Computed values

Within PBEsol, the (110) facet of Pd4NiIn5 (space group P4/mmm) (9.1 Å thin film) is found to have a mean density of states in a window of roughly ±0.2 eV centred on E_F of 0.404 states/eV per atom.